crystal  space group  case  functional  remark  isotropic ²⁷Al hyperfine coupling a [MHz]  axial ²⁷Al hyperfine coupling b (A∥ = a + 2b) [MHz]
wurtzite AlN  P63mc  Hf on Al's site next to Si on Al's site, charge -1, spin 1/2, about Cs symmetry, nucleus: Al with 4 N at 1.86 to 1.89 Å, 3.36 Å from the atom with the most spin, mean of 2 alike  HSE06  the isotropic part lacks core polarization  25.1  1.42
theta-alumina  -  complex of Mg on the Al site and Mg on the Al site (Mg_{Al}–Mg_{Al}), charge +1, spin 3/2, on the Al site with 4 O at a mean 1.77 Å and the Al site with 6 O at a mean 1.93 Å, about C1 symmetry, nucleus: Al with 6 O at 1.88 to 1.93 Å, 1.88 Å from the atom with the most spin  HSE06  the isotropic part lacks core polarization  -6.80  0.45